PBEsol predicts that MnZrO<sub>3</sub> (manganese zirconium oxide) (space group R3c) (remark: not the ground state) has an electron band mass of 2.16 m_e.
PBEsol predicts that GeSi3O8 (space group P3m1) has an electron band mass of 0.58 m_e.
GLLB-SC predicts that ordered Sn<sub>0.5</sub>Ge<sub>2.5</sub>N<sub>4</sub> (space group F-43m) ([001] axis strained uniaxially by +1.6%) has an electron band mass of 0.15 m_e.
PBE+D3(BJ) predicts that Al<sub>2</sub>GaB<sub>3</sub>N<sub>6</sub> (space group Amm2) has an electron band mass of 0.73 m_e.